Simulation summary

crystal, symmetry, system, functional, remark, result
4H-SiC, P63mc, "Mg on Si's site next to P on C's site, on the quasi-cubic site of C and the quasi-cubic site of Si, net spin 3 μB at charge +2 and 2 μB at charge +1", HSE06 hybrid DFT, the spin is unsure; such values missed their lab check, luminescence band width at 0 K for capture of an electron by the defect with charge +2 0.38 eV
monoclinic ZrO2, P21/c, "Se on O's site, on the O site with 3 Zr neighbours at a mean 2.09 Å, net spin 1 μB at charge +1 and 0 μB at charge 0", HSE06 hybrid DFT, it has rearranged away from the named sites; one charge is never the lowest (negative U); such values missed their lab check, luminescence band width at 0 K for capture of an electron by the defect with charge +1 0.55 eV
wurtzite aluminum nitride, P6₃mc, "technetium substituting for aluminum, spin state with total moment 5 μB for defect charge -1 and 4 μB for defect charge -2", HSE06 hybrid DFT, such values missed their lab check, PL band width W(0 K) for hole capture by the -2 state 0.47 eV